## hydroxylated m-ZrO2(001) (7.5 bridging OH nm⁻²), reaction O-H* + Zr(NEtMe)4 → O-Zr(NEtMe)3* + HNEtMe (first ligand exchange), 1.07 nm² simulation cell
ωB97M-V//r²SCAN+rVV10 results
remark: not checked against measurements
adsorption energy before reaction (negative if bound): -2.56 eV
reaction energy (from the separated reactants to the separated products): -1.69 eV
reaction energy (from the separated reactants to the separated products, at the best site found): -3.06 eV
reaction energy (from the separated reactants to the adsorbed products, before desorption): -2.79 eV
desorption energy of the gaseous product: 1.10 eV

## H-terminated Si(100)-(2×1), one H per dimer atom, etch step (*Si)2(*SiH)SiF + H2O(g) → (*Si)(*SiH)SiF(OH) + *SiH (H2O breaking the Si-Si back bond), in-plane supercell area: 1.18 nm2
HSE06-D3(BJ)//r²SCAN+rVV10 results
remark: not checked against measurements
adsorption energy before reaction (negative if bound): -0.31 eV
reaction energy (from the separated reactants to the product): -0.26 eV